1. ScHf5N5 (C2/m), dilute Ag solute: DFT (r2SCAN) heat of solution of Ag on N's site 5.39 eV, heat of solution of Ag on N's site at saturation 5.39 eV, change of volume by one atom of Ag on N's site 19.2 Å³